Computed values

With DFT (r2SCAN), we obtain for the (101) surface of Zr5Al3 (space group I4/mcm) (4.8 Å film) a surface energy γ of 1.71 J/m².

With SCAN+rVV10, we obtain for a substitutional As impurity at the N site (site 3 of 4) in rhombohedral ordered Sc₀.₆₂₅Al₀.₃₇₅N (space group R3̄m) (As doping level: 12.5%) a theoretical energy of the lowest unoccupied state relative to the highest occupied state of 0.000 eV.

Calculations on a (001)-cut slab of FeNi₂ (around 9 angstroms thick, outermost iron swapped out for cobalt) with DFT (PBEsol) yield a DOS near E_F (about ±0.2 eV) of 1.153 states/eV per atom, an electron spin polarization in an energy window around E_F of -68.43 % and a highest spin moment of any atom of 2.724 μ_B.

With rVV10, we obtain for an isolated sheet of rhombohedral GaSF (space group R3m) (2 monolayers) (remark: doubtful) an E_vac − E_CBM of 4.02 eV.

Calculations on a neutral Zr vacancy in a sheet of Zr2TiS6 (27-atom cell) with MGGAC (remark: doubtful) yield an E_vac − E_CBM of 5.74 eV.

With DFT (PBEsol), we obtain for a neutral Co vacancy defect (site 1 of 3) in tetragonal La₂Co₃NiSi₄ (space group P4̄m2) (simulation box of 30 atoms) a DOS near E_F (about ±0.4 eV) of 0.786 states/eV per atom, an electron spin polarization in an energy window around E_F of 0.25 %, a M_tot per cell of 2.399 μ_B and a highest spin moment of any atom of 0.546 μ_B.

With BEEF-vdW, we obtain for a substitutional In impurity at the Ga site (next to 4 N) in rhombohedral Ga₂NP (space group R3m) (sublattice concentration 1/16) a substitution energy E_sub of 0.42 eV.

With DFT (r2SCAN), we obtain for neutral antisite K on the Cs sublattice in rhombohedral CsK₂Cu₃Sb₂ (space group R3̄m) (simulation box of 32 atoms) a theoretical largest energy gap near the Fermi level of 0.994 eV and a theoretical energy of the lowest unoccupied state relative to the highest occupied state of 0.994 eV.